First-principles data

formula	space group	functional	result	measured
wurtzite aluminum nitride	-	DFT (r2SCAN)	density 3.27 g/cm³; energy above competing phases -1623 meV/atom; cohesive energy 5.82 eV/atom	density = 3.3 g/cm³ (ceramic, 99% purity), cohesive energy = 5.768 eV per atom (heats of formation)
wurtzite ZnSe	P63mc	DFT (r2SCAN)	density 5.26 g/cm³; energy above competing phases -523 meV/atom; cohesive energy 2.85 eV/atom	density = 5.26 g/cm³ (wurtzite, 300 K); ZnSe (F-43m): cohesive energy = 2.58 eV per atom (bulk 3D crystal)
rhombohedral rubidium germanium chloride	R3m, #160	DFT (r2SCAN)	density 2.75 g/cm³; energy above competing phases 35 meV/atom; cohesive energy 3.18 eV/atom	-
cubic cesium germanium bromide	-	DFT (r2SCAN)	density 4.34 g/cm³; cohesive energy 2.93 eV/atom	-
tetragonal EuLiN	P4$_2$/mmc, #131	DFT (r2SCAN)	density 5.82 g/cm³; energy above competing phases 21 meV/atom; cohesive energy 3.62 eV/atom; states at Fermi level 0.25 per eV per atom	-
trigonal Eu$_2$H$_6$Mg	P$\bar{3}$m1, #164	DFT (r2SCAN)	density 5.44 g/cm³; energy above competing phases 7 meV/atom; cohesive energy 2.78 eV/atom	-